Relaxed structures from a DFT study of these cases:
- a 2-atom Zn cluster on bare wurtzite ZnO(10-10)
- a single Zn adatom on bare wurtzite ZnO(10-10)
- a 3-atom Zn cluster on bare wurtzite ZnO(10-10)
- a 4-atom Zn cluster on bare wurtzite ZnO(10-10)
- a 5-atom Zn cluster on bare wurtzite ZnO(10-10)
- a 6-atom Zn cluster on bare wurtzite ZnO(10-10)

They can include metastable forms and reference structures, such as a clean host or a free molecule. Learned potentials proposed many of the starting structures, and made any amorphous part.

A slab (O64Zn65), relaxed in r2SCAN+rVV10 with the first 64 atoms held:
129
Lattice="12.9027 0 0 0 10.3924 0 0 0 27.8" pbc="T T F"
O 1.607 1.972 2
O 4.833 1.972 2
O 8.059 1.972 2
O 11.284 1.972 2
O 1.607 7.168 2
O 4.833 7.168 2
O 8.059 7.168 2
O 11.284 7.168 2
Zn 1.607 0.163 2.344
Zn 4.833 0.163 2.344
Zn 8.059 0.163 2.344
Zn 11.284 0.163 2.344
Zn 1.607 5.359 2.344
Zn 4.833 5.359 2.344
Zn 8.059 5.359 2.344
Zn 11.284 5.359 2.344
Zn 3.22 2.578 2.815
Zn 6.446 2.578 2.815
Zn 9.671 2.578 2.815
Zn 12.897 2.578 2.815
Zn 3.22 7.774 2.815
Zn 6.446 7.774 2.815
Zn 9.671 7.774 2.815
Zn 12.897 7.774 2.815
O 3.22 4.541 2.964
O 6.446 4.541 2.964
O 9.671 4.541 2.964
O 12.897 4.541 2.964
O 3.22 9.737 2.964
O 6.446 9.737 2.964
O 9.671 9.737 2.964
O 12.897 9.737 2.964
O 3.22 1.941 4.765
O 6.446 1.941 4.765
O 9.671 1.941 4.765
O 12.897 1.941 4.765
O 3.22 7.137 4.765
O 6.446 7.137 4.765
O 9.671 7.137 4.765
O 12.897 7.137 4.765
Zn 3.22 5.179 4.878
Zn 6.446 5.179 4.878
Zn 9.671 5.179 4.878
Zn 12.897 5.179 4.878
Zn 3.22 10.376 4.878
Zn 6.446 10.376 4.878
Zn 9.671 10.376 4.878
Zn 12.897 10.376 4.878
Zn 1.607 2.556 5.675
Zn 4.833 2.556 5.675
Zn 8.059 2.556 5.675
Zn 11.284 2.556 5.675
Zn 1.607 7.752 5.675
Zn 4.833 7.752 5.675
Zn 8.059 7.752 5.675
Zn 11.284 7.752 5.675
O 1.607 4.53 5.758
O 4.833 4.53 5.758
O 8.059 4.53 5.758
O 11.284 4.53 5.758
O 1.607 9.726 5.758
O 4.833 9.726 5.758
O 8.059 9.726 5.758
O 11.284 9.726 5.758
O 8.059 7.128 7.549
O 1.607 1.933 7.561
O 4.826 1.933 7.558
O 8.059 1.936 7.558
O 11.291 1.933 7.558
Zn 1.607 5.154 7.648
Zn 4.835 5.166 7.637
Zn 8.059 5.167 7.624
Zn 11.281 5.166 7.638
O 1.607 7.128 7.565
O 4.854 7.135 7.568
O 11.263 7.135 7.568
Zn 1.607 10.347 7.642
Zn 4.824 10.346 7.638
Zn 8.059 10.35 7.636
Zn 11.293 10.346 7.639
Zn 3.218 2.585 8.44
Zn 6.441 2.561 8.435
Zn 9.676 2.561 8.435
Zn 12.899 2.585 8.44
Zn 3.231 7.77 8.444
Zn 12.886 7.77 8.444
Zn 6.478 7.791 8.481
Zn 9.639 7.791 8.481
O 6.442 9.75 8.537
O 9.675 9.75 8.537
O 3.228 4.544 8.561
O 6.457 4.525 8.551
O 9.66 4.525 8.552
O 12.889 4.543 8.561
O 3.217 9.73 8.551
O 12.9 9.73 8.551
O 3.22 1.941 10.354
O 6.436 1.928 10.352
O 9.681 1.928 10.352
O 12.897 1.941 10.354
Zn 6.425 5.204 10.429
Zn 9.692 5.204 10.429
O 3.229 7.138 10.364
O 12.888 7.138 10.364
O 6.487 7.155 10.361
O 9.63 7.155 10.361
Zn 3.23 5.177 10.516
Zn 12.887 5.177 10.516
Zn 6.455 10.327 10.487
Zn 9.662 10.327 10.487
Zn 3.222 10.363 10.499
Zn 12.895 10.363 10.499
Zn 8.059 2.677 10.972
Zn 1.607 2.757 10.971
Zn 4.829 2.754 10.973
Zn 11.288 2.754 10.973
Zn 4.863 7.944 10.977
Zn 11.254 7.944 10.977
Zn 1.607 7.954 10.968
O 1.607 4.567 11.317
O 4.863 4.566 11.324
O 11.254 4.566 11.324
O 8.059 9.75 11.302
O 1.607 9.764 11.314
O 4.831 9.759 11.312
O 11.286 9.759 11.312
O 8.059 4.515 11.375
Zn 8.059 7.887 11.432
Zn 8.058 5.903 12.809

A slab (O64Zn65), relaxed in PBEsol with the first 64 atoms held:
129
Lattice="12.9027 0 0 0 10.3924 0 0 0 27.8" pbc="T T F"
O 1.607 1.972 2
O 4.833 1.972 2
O 8.059 1.972 2
O 11.284 1.972 2
O 1.607 7.168 2
O 4.833 7.168 2
O 8.059 7.168 2
O 11.284 7.168 2
Zn 1.607 0.163 2.344
Zn 4.833 0.163 2.344
Zn 8.059 0.163 2.344
Zn 11.284 0.163 2.344
Zn 1.607 5.359 2.344
Zn 4.833 5.359 2.344
Zn 8.059 5.359 2.344
Zn 11.284 5.359 2.344
Zn 3.22 2.578 2.815
Zn 6.446 2.578 2.815
Zn 9.671 2.578 2.815
Zn 12.897 2.578 2.815
Zn 3.22 7.774 2.815
Zn 6.446 7.774 2.815
Zn 9.671 7.774 2.815
Zn 12.897 7.774 2.815
O 3.22 4.541 2.964
O 6.446 4.541 2.964
O 9.671 4.541 2.964
O 12.897 4.541 2.964
O 3.22 9.737 2.964
O 6.446 9.737 2.964
O 9.671 9.737 2.964
O 12.897 9.737 2.964
O 3.22 1.941 4.765
O 6.446 1.941 4.765
O 9.671 1.941 4.765
O 12.897 1.941 4.765
O 3.22 7.137 4.765
O 6.446 7.137 4.765
O 9.671 7.137 4.765
O 12.897 7.137 4.765
Zn 3.22 5.179 4.878
Zn 6.446 5.179 4.878
Zn 9.671 5.179 4.878
Zn 12.897 5.179 4.878
Zn 3.22 10.376 4.878
Zn 6.446 10.376 4.878
Zn 9.671 10.376 4.878
Zn 12.897 10.376 4.878
Zn 1.607 2.556 5.675
Zn 4.833 2.556 5.675
Zn 8.059 2.556 5.675
Zn 11.284 2.556 5.675
Zn 1.607 7.752 5.675
Zn 4.833 7.752 5.675
Zn 8.059 7.752 5.675
Zn 11.284 7.752 5.675
O 1.607 4.53 5.758
O 4.833 4.53 5.758
O 8.059 4.53 5.758
O 11.284 4.53 5.758
O 1.607 9.726 5.758
O 4.833 9.726 5.758
O 8.059 9.726 5.758
O 11.284 9.726 5.758
O 1.607 1.933 7.564
O 4.827 1.933 7.562
O 8.059 1.936 7.562
O 11.29 1.933 7.562
Zn 4.835 5.164 7.643
Zn 8.059 5.165 7.631
Zn 11.282 5.164 7.643
O 1.607 7.128 7.568
O 4.852 7.135 7.571
O 8.059 7.129 7.555
O 11.264 7.135 7.571
Zn 1.607 10.346 7.647
Zn 4.825 10.345 7.644
Zn 8.059 10.348 7.641
Zn 11.291 10.345 7.644
Zn 1.607 5.153 7.653
Zn 3.218 2.584 8.449
Zn 6.441 2.562 8.446
Zn 9.676 2.562 8.446
Zn 12.899 2.584 8.449
Zn 3.23 7.77 8.452
Zn 6.475 7.789 8.489
Zn 9.642 7.789 8.489
Zn 12.887 7.77 8.452
O 6.443 9.75 8.55
O 3.227 4.544 8.572
O 6.457 4.528 8.565
O 9.66 4.528 8.565
O 12.89 4.544 8.572
O 3.217 9.731 8.563
O 9.674 9.75 8.55
O 12.9 9.731 8.563
O 3.22 1.938 10.367
O 6.435 1.922 10.366
O 9.682 1.922 10.367
O 12.898 1.938 10.367
Zn 6.423 5.203 10.45
Zn 9.694 5.202 10.45
O 3.227 7.135 10.376
O 12.89 7.135 10.376
O 6.483 7.154 10.374
O 9.634 7.153 10.375
Zn 3.229 5.175 10.534
Zn 12.888 5.175 10.534
Zn 6.454 10.325 10.506
Zn 9.663 10.325 10.506
Zn 3.222 10.361 10.518
Zn 12.895 10.361 10.518
Zn 8.059 2.687 10.97
Zn 1.607 2.771 10.966
Zn 4.829 2.767 10.969
Zn 11.288 2.767 10.969
Zn 1.607 7.968 10.963
Zn 4.858 7.958 10.97
Zn 11.259 7.958 10.971
O 1.607 4.573 11.346
O 1.607 9.771 11.343
O 4.831 9.766 11.341
O 8.059 9.757 11.332
O 11.286 9.765 11.341
O 8.059 4.518 11.397
O 4.86 4.572 11.353
O 11.257 4.572 11.353
Zn 8.058 7.895 11.425
Zn 8.058 5.923 12.825

A slab (O64Zn65), relaxed in rev-vdW-DF2 with the first 64 atoms held:
129
Lattice="12.9027 0 0 0 10.3924 0 0 0 27.8" pbc="T T F"
O 1.607 1.972 2
O 4.833 1.972 2
O 8.059 1.972 2
O 11.284 1.972 2
O 1.607 7.168 2
O 4.833 7.168 2
O 8.059 7.168 2
O 11.284 7.168 2
Zn 1.607 0.163 2.344
Zn 4.833 0.163 2.344
Zn 8.059 0.163 2.344
Zn 11.284 0.163 2.344
Zn 1.607 5.359 2.344
Zn 4.833 5.359 2.344
Zn 8.059 5.359 2.344
Zn 11.284 5.359 2.344
Zn 3.22 2.578 2.815
Zn 6.446 2.578 2.815
Zn 9.671 2.578 2.815
Zn 12.897 2.578 2.815
Zn 3.22 7.774 2.815
Zn 6.446 7.774 2.815
Zn 9.671 7.774 2.815
Zn 12.897 7.774 2.815
O 3.22 4.541 2.964
O 6.446 4.541 2.964
O 9.671 4.541 2.964
O 12.897 4.541 2.964
O 3.22 9.737 2.964
O 6.446 9.737 2.964
O 9.671 9.737 2.964
O 12.897 9.737 2.964
O 3.22 1.941 4.765
O 6.446 1.941 4.765
O 9.671 1.941 4.765
O 12.897 1.941 4.765
O 3.22 7.137 4.765
O 6.446 7.137 4.765
O 9.671 7.137 4.765
O 12.897 7.137 4.765
Zn 3.22 5.179 4.878
Zn 6.446 5.179 4.878
Zn 9.671 5.179 4.878
Zn 12.897 5.179 4.878
Zn 3.22 10.376 4.878
Zn 6.446 10.376 4.878
Zn 9.671 10.376 4.878
Zn 12.897 10.376 4.878
Zn 1.607 2.556 5.675
Zn 4.833 2.556 5.675
Zn 8.059 2.556 5.675
Zn 11.284 2.556 5.675
Zn 1.607 7.752 5.675
Zn 4.833 7.752 5.675
Zn 8.059 7.752 5.675
Zn 11.284 7.752 5.675
O 1.607 4.53 5.758
O 4.833 4.53 5.758
O 8.059 4.53 5.758
O 11.284 4.53 5.758
O 1.607 9.726 5.758
O 4.833 9.726 5.758
O 8.059 9.726 5.758
O 11.284 9.726 5.758
O 1.607 1.935 7.586
O 4.827 1.934 7.583
O 8.059 1.936 7.583
O 11.29 1.934 7.583
O 1.607 7.13 7.589
O 4.853 7.137 7.594
O 8.059 7.13 7.577
O 11.264 7.137 7.594
Zn 1.607 5.144 7.678
Zn 4.833 5.155 7.668
Zn 8.059 5.155 7.655
Zn 11.284 5.155 7.668
Zn 1.607 10.338 7.672
Zn 4.826 10.335 7.668
Zn 8.059 10.337 7.665
Zn 11.291 10.335 7.668
Zn 6.442 2.549 8.503
Zn 9.675 2.549 8.503
Zn 3.219 2.571 8.508
Zn 12.898 2.571 8.508
Zn 3.229 7.758 8.511
Zn 6.475 7.772 8.55
Zn 9.642 7.772 8.55
Zn 12.888 7.758 8.511
O 3.227 4.544 8.632
O 6.456 4.528 8.62
O 9.661 4.528 8.62
O 12.89 4.544 8.632
O 3.217 9.732 8.622
O 6.443 9.747 8.609
O 9.674 9.747 8.609
O 12.9 9.732 8.623
O 3.221 1.936 10.442
O 6.436 1.921 10.438
O 9.681 1.921 10.438
O 12.896 1.936 10.442
O 3.227 7.131 10.45
O 12.89 7.131 10.45
Zn 6.431 5.184 10.527
Zn 9.686 5.184 10.527
O 6.489 7.147 10.455
O 9.628 7.148 10.455
Zn 3.229 5.161 10.612
Zn 12.888 5.161 10.612
Zn 3.223 10.348 10.595
Zn 6.454 10.312 10.581
Zn 9.663 10.312 10.581
Zn 12.894 10.348 10.595
Zn 1.607 2.743 11.115
Zn 4.831 2.742 11.116
Zn 8.059 2.665 11.116
Zn 11.286 2.742 11.116
Zn 1.607 7.944 11.112
Zn 4.861 7.93 11.116
Zn 11.256 7.93 11.116
O 8.058 9.755 11.447
O 8.059 4.516 11.512
O 1.607 4.565 11.464
O 4.864 4.567 11.467
O 11.253 4.567 11.467
Zn 8.058 7.878 11.544
O 1.607 9.766 11.459
O 4.832 9.757 11.457
O 11.285 9.757 11.457
Zn 8.059 5.908 13.023

A slab (O64Zn66), relaxed in r2SCAN+rVV10 with the first 64 atoms held:
130
Lattice="12.9027 0 0 0 10.3924 0 0 0 27.8" pbc="T T F"
O 1.607 1.972 2
O 4.833 1.972 2
O 8.059 1.972 2
O 11.284 1.972 2
O 1.607 7.168 2
O 4.833 7.168 2
O 8.059 7.168 2
O 11.284 7.168 2
Zn 1.607 0.163 2.344
Zn 4.833 0.163 2.344
Zn 8.059 0.163 2.344
Zn 11.284 0.163 2.344
Zn 1.607 5.359 2.344
Zn 4.833 5.359 2.344
Zn 8.059 5.359 2.344
Zn 11.284 5.359 2.344
Zn 3.22 2.578 2.815
Zn 6.446 2.578 2.815
Zn 9.671 2.578 2.815
Zn 12.897 2.578 2.815
Zn 3.22 7.774 2.815
Zn 6.446 7.774 2.815
Zn 9.671 7.774 2.815
Zn 12.897 7.774 2.815
O 3.22 4.541 2.964
O 6.446 4.541 2.964
O 9.671 4.541 2.964
O 12.897 4.541 2.964
O 3.22 9.737 2.964
O 6.446 9.737 2.964
O 9.671 9.737 2.964
O 12.897 9.737 2.964
O 3.22 1.941 4.765
O 6.446 1.941 4.765
O 9.671 1.941 4.765
O 12.897 1.941 4.765
O 3.22 7.137 4.765
O 6.446 7.137 4.765
O 9.671 7.137 4.765
O 12.897 7.137 4.765
Zn 3.22 5.179 4.878
Zn 6.446 5.179 4.878
Zn 9.671 5.179 4.878
Zn 12.897 5.179 4.878
Zn 3.22 10.376 4.878
Zn 6.446 10.376 4.878
Zn 9.671 10.376 4.878
Zn 12.897 10.376 4.878
Zn 1.607 2.556 5.675
Zn 4.833 2.556 5.675
Zn 8.059 2.556 5.675
Zn 11.284 2.556 5.675
Zn 1.607 7.752 5.675
Zn 4.833 7.752 5.675
Zn 8.059 7.752 5.675
Zn 11.284 7.752 5.675
O 1.607 4.53 5.758
O 4.833 4.53 5.758
O 8.059 4.53 5.758
O 11.284 4.53 5.758
O 1.607 9.726 5.758
O 4.833 9.726 5.758
O 8.059 9.726 5.758
O 11.284 9.726 5.758
O 1.607 1.929 7.548
O 4.812 1.939 7.567
O 8.059 1.932 7.566
O 11.305 1.939 7.567
Zn 4.841 5.148 7.639
Zn 11.276 5.148 7.639
Zn 1.607 5.152 7.636
Zn 8.059 5.15 7.643
O 1.607 7.13 7.557
O 4.841 7.127 7.557
O 8.059 7.129 7.56
O 11.276 7.127 7.557
Zn 1.607 10.361 7.626
Zn 4.831 10.362 7.637
Zn 8.058 10.351 7.648
Zn 11.285 10.363 7.636
Zn 6.434 2.572 8.445
Zn 9.684 2.571 8.446
Zn 3.226 7.754 8.434
Zn 6.449 7.78 8.44
Zn 9.669 7.781 8.44
Zn 12.891 7.753 8.434
Zn 0.028 2.595 8.481
Zn 3.187 2.594 8.482
O 3.224 4.553 8.536
O 12.893 4.554 8.536
O 0.003 9.716 8.546
O 3.211 9.717 8.547
O 6.449 4.532 8.551
O 9.668 4.532 8.552
O 6.438 9.739 8.563
O 9.679 9.74 8.563
Zn 3.246 0.013 10.423
Zn 12.87 0.012 10.421
O 6.435 1.939 10.365
O 9.683 1.939 10.366
O 0.029 1.958 10.355
O 3.185 1.958 10.356
O 3.227 7.114 10.352
O 6.447 7.136 10.352
O 9.67 7.136 10.352
O 12.89 7.113 10.352
Zn 0.011 5.118 10.492
Zn 3.203 5.119 10.492
Zn 6.444 5.165 10.497
Zn 9.673 5.165 10.497
Zn 6.433 10.37 10.517
Zn 9.684 10.37 10.518
Zn 4.802 2.751 10.978
Zn 8.059 2.755 10.964
Zn 11.315 2.751 10.979
Zn 1.607 7.881 10.951
Zn 4.834 7.943 10.967
Zn 11.284 7.943 10.967
Zn 8.059 7.955 10.967
O 1.607 4.523 11.303
O 4.835 4.566 11.316
O 8.059 4.564 11.314
O 11.282 4.566 11.316
O 1.607 9.718 11.336
O 4.801 9.754 11.327
O 8.059 9.763 11.32
O 11.316 9.753 11.329
Zn 1.607 2.654 11.462
Zn 1.593 0.66 12.852
Zn 1.427 9.443 14.871

A slab (O64Zn66), relaxed in r2SCAN+rVV10 with the first 64 atoms held:
130
Lattice="12.9027 0 0 0 10.3924 0 0 0 27.8" pbc="T T F"
O 1.607 1.972 2
O 4.833 1.972 2
O 8.059 1.972 2
O 11.284 1.972 2
O 1.607 7.168 2
O 4.833 7.168 2
O 8.059 7.168 2
O 11.284 7.168 2
Zn 1.607 0.163 2.344
Zn 4.833 0.163 2.344
Zn 8.059 0.163 2.344
Zn 11.284 0.163 2.344
Zn 1.607 5.359 2.344
Zn 4.833 5.359 2.344
Zn 8.059 5.359 2.344
Zn 11.284 5.359 2.344
Zn 3.22 2.578 2.815
Zn 6.446 2.578 2.815
Zn 9.671 2.578 2.815
Zn 12.897 2.578 2.815
Zn 3.22 7.774 2.815
Zn 6.446 7.774 2.815
Zn 9.671 7.774 2.815
Zn 12.897 7.774 2.815
O 3.22 4.541 2.964
O 6.446 4.541 2.964
O 9.671 4.541 2.964
O 12.897 4.541 2.964
O 3.22 9.737 2.964
O 6.446 9.737 2.964
O 9.671 9.737 2.964
O 12.897 9.737 2.964
O 3.22 1.941 4.765
O 6.446 1.941 4.765
O 9.671 1.941 4.765
O 12.897 1.941 4.765
O 3.22 7.137 4.765
O 6.446 7.137 4.765
O 9.671 7.137 4.765
O 12.897 7.137 4.765
Zn 3.22 5.179 4.878
Zn 6.446 5.179 4.878
Zn 9.671 5.179 4.878
Zn 12.897 5.179 4.878
Zn 3.22 10.376 4.878
Zn 6.446 10.376 4.878
Zn 9.671 10.376 4.878
Zn 12.897 10.376 4.878
Zn 1.607 2.556 5.675
Zn 4.833 2.556 5.675
Zn 8.059 2.556 5.675
Zn 11.284 2.556 5.675
Zn 1.607 7.752 5.675
Zn 4.833 7.752 5.675
Zn 8.059 7.752 5.675
Zn 11.284 7.752 5.675
O 1.607 4.53 5.758
O 4.833 4.53 5.758
O 8.059 4.53 5.758
O 11.284 4.53 5.758
O 1.607 9.726 5.758
O 4.833 9.726 5.758
O 8.059 9.726 5.758
O 11.284 9.726 5.758
O 1.61 1.936 7.557
O 4.839 1.933 7.558
O 8.052 1.933 7.558
O 11.281 1.936 7.557
Zn 1.601 5.175 7.626
Zn 4.831 5.164 7.643
Zn 8.06 5.164 7.643
Zn 11.29 5.175 7.626
O 1.583 7.134 7.559
O 4.816 7.133 7.568
O 8.075 7.133 7.568
O 11.308 7.134 7.56
Zn 1.612 10.347 7.634
Zn 4.841 10.344 7.64
Zn 8.05 10.344 7.64
Zn 11.279 10.346 7.634
Zn 12.897 2.549 8.437
Zn 3.226 2.564 8.434
Zn 6.446 2.587 8.441
Zn 9.665 2.564 8.435
Zn 6.446 7.761 8.448
Zn 3.182 7.784 8.469
Zn 9.709 7.784 8.469
Zn 12.897 7.8 8.525
O 3.225 9.744 8.535
O 6.446 9.723 8.55
O 9.666 9.744 8.535
O 12.897 9.759 8.527
O 3.203 4.528 8.554
O 6.446 4.545 8.566
O 9.688 4.528 8.554
O 12.897 4.518 8.565
O 3.228 1.924 10.35
O 3.187 7.145 10.35
O 6.445 1.933 10.352
O 9.663 1.923 10.35
O 12.897 1.911 10.355
Zn 3.237 5.197 10.444
Zn 9.654 5.196 10.444
Zn 12.897 5.232 10.404
O 6.445 7.132 10.371
O 9.704 7.144 10.35
O 12.897 7.176 10.385
Zn 6.445 5.173 10.527
Zn 3.21 10.322 10.485
Zn 9.681 10.321 10.486
Zn 12.897 10.283 10.481
Zn 6.446 10.35 10.497
Zn 1.611 2.68 10.969
Zn 4.836 2.743 10.972
Zn 8.055 2.743 10.973
Zn 11.28 2.679 10.969
Zn 4.808 7.939 10.975
Zn 8.083 7.938 10.975
O 4.808 4.556 11.322
O 8.082 4.556 11.322
O 1.609 9.739 11.297
O 11.282 9.738 11.297
O 4.833 9.754 11.309
O 8.057 9.753 11.309
O 1.588 4.518 11.371
O 11.303 4.518 11.37
Zn 1.604 7.872 11.387
Zn 11.288 7.871 11.386
Zn 1.61 5.925 12.855
Zn 11.28 5.922 12.855

A slab (O64Zn66), relaxed in r2SCAN+rVV10 with the first 64 atoms held:
130
Lattice="12.9027 0 0 0 10.3924 0 0 0 27.8" pbc="T T F"
O 1.607 1.972 2
O 4.833 1.972 2
O 8.059 1.972 2
O 11.284 1.972 2
O 1.607 7.168 2
O 4.833 7.168 2
O 8.059 7.168 2
O 11.284 7.168 2
Zn 1.607 0.163 2.344
Zn 4.833 0.163 2.344
Zn 8.059 0.163 2.344
Zn 11.284 0.163 2.344
Zn 1.607 5.359 2.344
Zn 4.833 5.359 2.344
Zn 8.059 5.359 2.344
Zn 11.284 5.359 2.344
Zn 3.22 2.578 2.815
Zn 6.446 2.578 2.815
Zn 9.671 2.578 2.815
Zn 12.897 2.578 2.815
Zn 3.22 7.774 2.815
Zn 6.446 7.774 2.815
Zn 9.671 7.774 2.815
Zn 12.897 7.774 2.815
O 3.22 4.541 2.964
O 6.446 4.541 2.964
O 9.671 4.541 2.964
O 12.897 4.541 2.964
O 3.22 9.737 2.964
O 6.446 9.737 2.964
O 9.671 9.737 2.964
O 12.897 9.737 2.964
O 3.22 1.941 4.765
O 6.446 1.941 4.765
O 9.671 1.941 4.765
O 12.897 1.941 4.765
O 3.22 7.137 4.765
O 6.446 7.137 4.765
O 9.671 7.137 4.765
O 12.897 7.137 4.765
Zn 3.22 5.179 4.878
Zn 6.446 5.179 4.878
Zn 9.671 5.179 4.878
Zn 12.897 5.179 4.878
Zn 3.22 10.376 4.878
Zn 6.446 10.376 4.878
Zn 9.671 10.376 4.878
Zn 12.897 10.376 4.878
Zn 1.607 2.556 5.675
Zn 4.833 2.556 5.675
Zn 8.059 2.556 5.675
Zn 11.284 2.556 5.675
Zn 1.607 7.752 5.675
Zn 4.833 7.752 5.675
Zn 8.059 7.752 5.675
Zn 11.284 7.752 5.675
O 1.607 4.53 5.758
O 4.833 4.53 5.758
O 8.059 4.53 5.758
O 11.284 4.53 5.758
O 1.607 9.726 5.758
O 4.833 9.726 5.758
O 8.059 9.726 5.758
O 11.284 9.726 5.758
O 8.058 7.126 7.547
O 1.606 1.934 7.561
O 4.824 1.933 7.557
O 8.057 1.935 7.558
O 11.294 1.933 7.557
Zn 1.606 5.156 7.649
Zn 4.836 5.166 7.639
Zn 8.057 5.165 7.626
Zn 11.283 5.168 7.635
O 1.607 7.129 7.566
O 4.854 7.135 7.567
O 11.264 7.136 7.566
Zn 1.607 10.347 7.642
Zn 4.824 10.345 7.639
Zn 8.057 10.349 7.636
Zn 11.294 10.345 7.638
Zn 3.217 2.586 8.439
Zn 6.439 2.56 8.434
Zn 9.678 2.556 8.433
Zn 12.9 2.587 8.44
Zn 3.232 7.769 8.445
Zn 12.885 7.77 8.446
O 9.663 4.52 8.546
Zn 6.479 7.791 8.482
Zn 9.637 7.794 8.477
O 6.441 9.751 8.536
O 9.676 9.753 8.536
O 3.227 4.545 8.564
O 6.456 4.524 8.554
O 12.888 4.546 8.567
O 3.216 9.73 8.554
O 12.901 9.73 8.555
O 9.64 7.157 10.35
O 3.218 1.943 10.353
O 6.437 1.92 10.352
O 9.68 1.923 10.352
O 12.897 1.946 10.355
Zn 6.422 5.215 10.434
Zn 9.7 5.213 10.415
O 3.229 7.14 10.366
O 12.886 7.14 10.367
O 6.48 7.158 10.357
Zn 3.231 5.179 10.519
Zn 12.882 5.179 10.522
Zn 6.46 10.317 10.491
Zn 9.655 10.319 10.491
Zn 3.221 10.365 10.5
Zn 12.895 10.367 10.5
Zn 8.057 2.683 10.952
Zn 1.608 2.764 10.968
Zn 4.832 2.752 10.968
Zn 11.284 2.754 10.97
Zn 1.607 7.957 10.965
Zn 4.864 7.951 10.977
Zn 11.251 7.955 10.974
O 8.062 4.52 11.35
O 1.605 4.572 11.324
O 4.863 4.563 11.329
O 11.249 4.564 11.338
O 8.058 9.722 11.301
O 1.606 9.767 11.318
O 4.83 9.765 11.319
O 11.286 9.768 11.32
Zn 8.059 7.855 11.474
Zn 8.148 5.861 12.834
Zn 8.982 4.544 14.874

A slab (O64Zn66), relaxed in r2SCAN+rVV10 with the first 64 atoms held:
130
Lattice="12.9027 0 0 0 10.3924 0 0 0 27.8" pbc="T T F"
O 1.607 1.972 2
O 4.833 1.972 2
O 8.059 1.972 2
O 11.284 1.972 2
O 1.607 7.168 2
O 4.833 7.168 2
O 8.059 7.168 2
O 11.284 7.168 2
Zn 1.607 0.163 2.344
Zn 4.833 0.163 2.344
Zn 8.059 0.163 2.344
Zn 11.284 0.163 2.344
Zn 1.607 5.359 2.344
Zn 4.833 5.359 2.344
Zn 8.059 5.359 2.344
Zn 11.284 5.359 2.344
Zn 3.22 2.578 2.815
Zn 6.446 2.578 2.815
Zn 9.671 2.578 2.815
Zn 12.897 2.578 2.815
Zn 3.22 7.774 2.815
Zn 6.446 7.774 2.815
Zn 9.671 7.774 2.815
Zn 12.897 7.774 2.815
O 3.22 4.541 2.964
O 6.446 4.541 2.964
O 9.671 4.541 2.964
O 12.897 4.541 2.964
O 3.22 9.737 2.964
O 6.446 9.737 2.964
O 9.671 9.737 2.964
O 12.897 9.737 2.964
O 3.22 1.941 4.765
O 6.446 1.941 4.765
O 9.671 1.941 4.765
O 12.897 1.941 4.765
O 3.22 7.137 4.765
O 6.446 7.137 4.765
O 9.671 7.137 4.765
O 12.897 7.137 4.765
Zn 3.22 5.179 4.878
Zn 6.446 5.179 4.878
Zn 9.671 5.179 4.878
Zn 12.897 5.179 4.878
Zn 3.22 10.376 4.878
Zn 6.446 10.376 4.878
Zn 9.671 10.376 4.878
Zn 12.897 10.376 4.878
Zn 1.607 2.556 5.675
Zn 4.833 2.556 5.675
Zn 8.059 2.556 5.675
Zn 11.284 2.556 5.675
Zn 1.607 7.752 5.675
Zn 4.833 7.752 5.675
Zn 8.059 7.752 5.675
Zn 11.284 7.752 5.675
O 1.607 4.53 5.758
O 4.833 4.53 5.758
O 8.059 4.53 5.758
O 11.284 4.53 5.758
O 1.607 9.726 5.758
O 4.833 9.726 5.758
O 8.059 9.726 5.758
O 11.284 9.726 5.758
O 8.059 7.126 7.547
O 1.607 1.934 7.561
O 4.824 1.932 7.557
O 8.059 1.935 7.558
O 11.293 1.932 7.557
Zn 1.607 5.155 7.649
Zn 4.835 5.167 7.638
Zn 8.058 5.165 7.627
Zn 11.282 5.167 7.637
O 1.607 7.129 7.566
O 4.853 7.136 7.566
O 11.264 7.136 7.566
Zn 1.607 10.347 7.642
Zn 4.824 10.345 7.639
Zn 8.058 10.349 7.637
Zn 11.293 10.345 7.639
Zn 3.217 2.587 8.44
Zn 6.439 2.558 8.434
Zn 9.678 2.558 8.434
Zn 12.9 2.587 8.44
Zn 3.232 7.769 8.446
Zn 12.886 7.769 8.445
O 9.662 4.521 8.55
Zn 6.479 7.792 8.48
Zn 9.637 7.793 8.479
O 6.441 9.752 8.536
O 9.676 9.752 8.536
O 3.228 4.545 8.565
O 6.455 4.522 8.551
O 12.889 4.546 8.565
O 3.216 9.729 8.554
O 12.901 9.73 8.553
O 3.219 1.944 10.353
O 6.438 1.921 10.352
O 9.678 1.922 10.353
O 12.898 1.945 10.354
Zn 6.42 5.213 10.428
Zn 9.698 5.213 10.424
O 3.23 7.139 10.367
O 12.887 7.139 10.366
O 6.479 7.157 10.353
O 9.639 7.157 10.353
Zn 3.232 5.178 10.521
Zn 12.884 5.179 10.521
Zn 6.462 10.318 10.492
Zn 9.654 10.319 10.493
Zn 3.222 10.366 10.5
Zn 12.896 10.367 10.499
Zn 8.057 2.687 10.953
Zn 1.608 2.763 10.968
Zn 4.833 2.751 10.969
Zn 11.284 2.751 10.969
Zn 1.608 7.957 10.965
Zn 4.864 7.952 10.977
Zn 11.254 7.955 10.972
O 1.606 4.572 11.323
O 4.864 4.562 11.331
O 11.251 4.562 11.333
O 8.058 9.719 11.3
O 1.607 9.766 11.317
O 4.83 9.766 11.319
O 11.286 9.768 11.317
O 8.059 4.523 11.35
Zn 8.057 7.85 11.469
Zn 8.084 5.858 12.848
Zn 8.414 4.518 15.023
